V2TiReS8 (Pm) was studied in BEEF-vdW (remark: doubtful: it includes the strain energy of another functional's geometry), where its energy relative to the Pmm2 ordering with 57% unlike pairs equals 5.997 meV atom⁻¹.